DFT results

Q: What does DFT (LDA) give for triclinic C₂₆H₁₇F₂NO₄ (P-1) (at a pressure of 4 GPa)?
A: The calculated smallest direct gap is 2.520 eV.

Q: What does HSE06+D3(BJ) give for tetragonal BNH₂ (P4₃2₁2) (at a pressure of 1.5 GPa)?
A: The calculated smallest direct gap is 6.580 eV and the hole mass (harmonic mean over directions) is 5.304 m_e.